DFT results

Compound	Symmetry	Theory	Result
LaAgP2Se6	No. 163	r2SCAN+rVV10	mean Bader charge (Ag) 0.34 e; mean Bader charge (La) 1.87 e; mean Bader charge (P) 0.44 e; mean Bader charge (Se) -0.51 e
PtBi2Se	No. 166	r2SCAN+rVV10	mean Bader charge (Pt) -0.94 e; mean Bader charge (Bi) 0.82 e; mean Bader charge (Se) -0.70 e
PdPt6Zn	No. 123	r2SCAN meta-GGA	mean Bader charge (Pd) 0.18 e; mean Bader charge (Pt) -0.17 e; mean Bader charge (Zn) 0.82 e
Mg5Pd2Ga5	No. 12	r2SCAN meta-GGA	mean Bader charge (Mg) 1.54 e; mean Bader charge (Pd) -1.64 e; mean Bader charge (Ga) -0.89 e
α-FeMoO4	-	r2SCAN+U	mean Bader charge (Fe) 1.58 e; mean Bader charge (Mo) 2.83 e; mean Bader charge (O) -1.10 e
In5Sn	R32	r2SCAN meta-GGA	mean Bader charge (In) 0.03 e; mean Bader charge (Sn) -0.17 e
CaHfPd2	No. 123	r2SCAN meta-GGA	mean Bader charge (Ca) 1.33 e; mean Bader charge (Hf) 1.71 e; mean Bader charge (Pd) -1.52 e
Ba2NiPdO5	No. 36	r2SCAN+U	mean Bader charge (Ba) 1.56 e; mean Bader charge (Ni) 1.28 e; mean Bader charge (Pd) 1.26 e; mean Bader charge (O) -1.13 e
Y8Zn2Ga	No. 12	r2SCAN meta-GGA	mean Bader charge (Y) 1.00 e; mean Bader charge (Zn) -2.57 e; mean Bader charge (Ga) -2.84 e
Sr2MnSnO6	No. 123	r2SCAN+U	mean Bader charge (Sr) 1.63 e; mean Bader charge (Mn) 2.01 e; mean Bader charge (Sn) 2.66 e; mean Bader charge (O) -1.32 e
Na2LaTcN4	Pmn21	r2SCAN meta-GGA	mean Bader charge (Na) 0.85 e; mean Bader charge (La) 1.94 e; mean Bader charge (Tc) 1.96 e; mean Bader charge (N) -1.40 e
Sr3Rh2Pd2As4	No. 164	r2SCAN meta-GGA	mean Bader charge (Sr) 1.43 e; mean Bader charge (Rh) -0.27 e; mean Bader charge (Pd) -0.65 e; mean Bader charge (As) -0.61 e
Ca9Sn3O2	No. 164	r2SCAN meta-GGA	mean Bader charge (Ca) 1.32 e; mean Bader charge (Sn) -2.58 e; mean Bader charge (O) -1.57 e
Y6Ni2In	No. 71	r2SCAN meta-GGA	mean Bader charge (Y) 1.10 e; mean Bader charge (Ni) -2.10 e; mean Bader charge (In) -2.38 e
CsAu3Se2	No. 164	r2SCAN+rVV10	mean Bader charge (Cs) 0.82 e; mean Bader charge (Au) -0.07 e; mean Bader charge (Se) -0.30 e
C14H18ClNO2	No. 2	r2SCAN+rVV10	mean Bader charge (C) 0.22 e; mean Bader charge (H) 0.03 e; mean Bader charge (O) -1.20 e; mean Bader charge (N) -1.09 e; mean Bader charge (Cl) -0.28 e